- Tl2DyInI6 in R3, rhombohedral: r²SCAN+rVV10 mean Bader basin volume V_Bader of Tl 35.0 Å^3, mean Bader basin volume V_Bader of Dy 17.3 Å^3, mean Bader basin volume V_Bader of In 31.4 Å^3, mean Bader basin volume V_Bader of I 52.1 Å^3
- Hf4Bi3Te in Pmmn, orthorhombic: r²SCAN+rVV10 ΔHf -0.42 eV atom⁻¹
- VMn3Co4 in I4/mmm, tetragonal: r2SCAN zz component of the V electric-field-gradient tensor in its principal axis system 0.74 ×10²¹ V/m², vanadium electric field gradient (EFG) asymmetry parameter 0.00, absolute value of the nuclear quadrupole coupling constant of vanadium 0.929 MHz, maximum vanadium nuclear quadrupole resonance (NQR) frequency 0.199 MHz, zz component of the Co electric-field-gradient tensor in its principal axis system 2.16 ×10²¹ V/m², cobalt electric field gradient (EFG) asymmetry parameter 0.59
- YbFeRhGe2 in I-4m2, tetragonal: r2SCAN g(EF) 0.56 per eV per atom
- Ca5N2Se2 in C2/m, monoclinic: r2SCAN n-type DOS effective mass 0.36 m_e, conduction band effective density of states Nc at 300 K 5.5e+18 cm^-3, energy separation to the next conduction band 1.03 eV, hole effective mass mp* 0.99 m_e, m*_DOS,h 1.5 m_e, effective density of states in the valence band at 300 K 4.6e+19 cm^-3
- niobium dioxide (NbO2) in P21/c, monoclinic: HSE06 calculated smallest valence-to-conduction band separation at the same k-point 1.17 eV, calculated Eg (with SOC) 1.01 eV; vs lab value: NbO2 (I41/a): band gap 0.88 eV
- TaSbO4 in Pnna, orthorhombic: r²SCAN shifted to the HSE06 gap long-wavelength limit of the optical refractive index n∞ 2.23, optical dielectric constant 4.99, 589 nm refractive index 2.31, birefringence in the long-wavelength limit 0.094, Δn(589 nm) 0.108, Abbe's number 22; vs lab value: TaSbO4 (stibiotantalite, Pna21): refractive index 2.404 (at 589 nm, middle principal value, natural mineral), size of the birefringence 0.08 (single crystal, at 589 nm)
- Ti3Ta2Ge3 in P63/mcm, hexagonal: r2SCAN 400–700 nm absorption cross section per volume of a sphere in water in the small-particle limit 16 μm²/μm³, 700–1350 nm absorption cross section per volume of a sphere in water in the small-particle limit 4.3 μm²/μm³
- NaAlH3BP2O10 in C2/c, monoclinic: r2SCAN nearest-neighbour bond length d(H–O) 0.97 Å, nearest-neighbour bond length d(B–O) 1.46 Å, nearest-neighbour bond length d(P–O) 1.52 Å, nearest-neighbour bond length d(Al–O) 1.87 Å, nearest-neighbour bond length d(Na–O) 2.46 Å
- Ag2CoV2Se6 in C2/m, monoclinic: r2SCAN ΔHf -0.53 eV atom⁻¹
- PdZrTe3 in P21/m, monoclinic: r²SCAN+rVV10 ρ × λ (worst axis) 60.4 ×10⁻¹⁶ Ω m²
- NaAm3Ti2Sb2O14 in C2/m, monoclinic: r²SCAN shifted to the HSE06 gap long-wavelength limit of the optical refractive index n∞ 2.19, optical dielectric constant 4.79, 589 nm refractive index 2.38, birefringence in the long-wavelength limit 0.169, Δn(589 nm) 0.316, direct-transition absorption onset at α = 1 × 10⁴ cm⁻¹ 2.34 eV